Simulation summary

Task: estimate the r2SCAN on HSE06 geometries result for a vacancy of Al next to a vacancy of N in wurtzite AlN (P63mc) (charge +1, spin 1/2, about C1 symmetry, nucleus: N with 3 Al at 1.79 to 1.82 Å, 3.4 Å from the atom with the most spin) (remark: in a test radical the isotropic part was over 25% off the all-electron value).
Answer: ¹⁴N isotropic hyperfine coupling constant 6.73 MHz and ¹⁴N anisotropic hyperfine constant b (A∥ = a + 2b) 3.80 MHz

Q: What does DD-PBE0 on HSE06 geometries give for P_{Si} in β-trisilicon tetranitride (charge -2, spin 1/2, about C1 symmetry, nucleus: N with 3 Si at 1.72 to 1.75 Å, 3.04 Å from the atom with the most spin) (remark: this charge is never the stable one)?
A: The ¹⁴N isotropic hyperfine coupling constant is 4.28 MHz, the ¹⁴N anisotropic hyperfine constant b (A∥ = a + 2b) is 1.70 MHz, the ¹⁴N quadrupole coupling constant e²qQ/h is -2.49 MHz and the site spin magnetisation (Voronoi-cell integration) is 0.042 electrons.